1. TiSnSi2O8 (space group P3): DFT (PBEsol) (remark: doubtful: the cell and its end members may not have kept one structure) alloy formation enthalpy from the P321 parent compounds TiSiO4 and SnSiO4 3.905 meV per atom